First-principles data

crystal & system & theory & remark & isotropic ⁶⁹Ga hyperfine coupling a [MHz] & axial ⁶⁹Ga hyperfine coupling b (A∥ = a + 2b) [MHz] \\
\hline
GaN & Cd incorporated on the Ga sublattice complexed with Mn incorporated on the Ga sublattice, charge +1, spin 1, about Cs symmetry, nucleus: Ga with 4 N at 1.92 to 2.02 Å, 3.19 Å from the atom with the most spin, mean of 2 alike & PBEsol on HSE06 geometries & the isotropic part lacks core polarization & 27.9 & 2.50 \\